Within LDA, orthorhombic Nb3V2Ge in Cmmm, No. 65 (remark: doubtful: it includes the strain energy of another functional's geometry) is found to have a ΔE_mix vs. Cmmm V5Ge and Cmmm Nb5Ge of 60.17 meV atom⁻¹.